r2SCAN+rVV10 with HSE06 band edges run on 3R-tungsten diselenide, Ni atom occupying a W lattice site (Ni_W) finished: unpaired-electron count n_unp at a net charge of +1 = 1
r2SCAN with HSE06 band edges run on orthorhombic inverse perovskite Ca₃SiO in Pnma, No. 62, Cl atom occupying an O lattice site (Cl_O) (remark: further charges may be stable) finished: (+1/0) level relative to the valence band maximum = 0.61 eV, (+1/0) level's depth below the conduction band minimum = 0.00 eV
HSE run on CuZn2InSe4 in I-42m, (001) surface, ending in half a plane of Zn over 2 Se, from the bulk band edges finished: valence band maximum below the vacuum level = 5.48 eV
r²SCAN run on NaAu₂(1 1 1) slab in Fd-3m, No. 227, Au termination above Na finished: work function = 4.06 eV
HSE run on GaAs (gallium(III) arsenide), Cu–Sn defect pair (Cu_Ga–Sn_Ga) finished: total magnetisation (charge state 0) = 1 Bohr magnetons, total magnetisation (charge state -1) = 0 Bohr magnetons
r²SCAN run on Tl in P63/mmc, (0001) surface, ending in Tl over Tl finished: directionally averaged tensile surface stress = 0.7 N/m
r2SCAN+rVV10 with HSE06 band edges run on 1T-HfS2 in P-3m1, Ta on Hf's site, in the growth that favours it most (remark: further charges may be stable) finished: defect formation energy with EF halfway between the VBM and CBM = 0.28 eV
r2SCAN+rVV10 with HSE06 band edges run on C₂H₈NNaO₆P₂ in P-1, No. 2, vacant H site (Va_H), Wyckoff position 2i (0.25, 0.92, 0.98), chemical potentials set by the decomposition products finished: defect formation energy with EF halfway between the VBM and CBM = 0.56 eV
r2SCAN with HSE06 band edges run on Pb2(BO3)Br in P321, O vacancy (remark: further charges may be stable) finished: zero-phonon transition energy for electron capture by the q = +1 defect = 2.16 eV, reorganisation energy λ for electron capture by a centre of charge +1 = 1.22 eV, ⟨ħω⟩ (e⁻ capture, initial q = +1) = 29 meV, lower limit of the Huang-Rhys parameter for electron capture at q = +1 = 42.4, classical CC-diagram barrier to nonradiative electron trapping by a defect of charge +1 = 0.18 eV, emission peak energy for radiative electron capture in charge state +1 = 0.94 eV
r²SCAN run on Sc₂S₂.₆₅Se₀.₃₅ in Fddd, No. 70, random solid solution finished: mean nearest-neighbor Sc–S bond distance = 2.58 Å, mean nearest-neighbor Sc–Se bond distance = 2.68 Å
r²SCAN run on Y2Sc4Ge3O2 in I4/mmm, (001) surface, ending in Y over Ge finished: directionally averaged tensile surface stress = 1.0 N/m
r²SCAN run on Si2N2O in Cmc21, O on N's site finished: (+1/-1) level relative to the valence band maximum = 3.88 eV
HSE run on MgGa2SiN4 in I-42m, (110) surface, ending in N over 2 Ga, from the bulk band edges finished: valence band maximum below the vacuum level = 7.02 eV
r2SCAN+U+rVV10 run on (NH₄)₂VOF₄(1 1 0) slab in Pna2₁, No. 33, H (out of NH₂O) termination above NHO (out of NH₂O) and HF finished: local magnetic moment of the topmost V atoms = 0.73 Bohr magnetons
HSE run on RbAuBr₄ (rubidium tetrabromoaurate) in P2₁/c, No. 14, Br self-interstitial (Brᵢ) finished: (+1/0) level relative to the valence band maximum = 1.32 eV, (+1/0) level's depth below the conduction band minimum = 1.11 eV, (0/-1) level relative to the valence band maximum = 1.85 eV, (0/-1) level's depth below the conduction band minimum = 0.59 eV
HSE run on monoclinic hafnia, vacancy-mediated W diffusion on the Hf sublattice, q = -2 (remark: The r2SCAN search in the smaller supercell gave a path whose top lies 0.2 eV above this path's highest saddle in that same cell; this method missed its lab check) finished: E_mig for diffusion along [0 0 1] = 3.37 eV